Calculated properties

compound  symmetry  system  theory  remark  E_rel (reference: R-3 ordering, 25% unlike pairs) [meV/atom]
rhombohedral MgTiO3 (magnesium titanium oxide)  R32, #155  ordering with R32 symmetry, 75% of pairs unlike  HSE06  -  55.54
rhombohedral NiTiO3 (nickel titanium oxide)  R32, #155  ordering with R32 symmetry, 88% of pairs unlike  PBEsol+U  not the ground state; doubtful: it includes the strain energy of another functional's geometry  31.56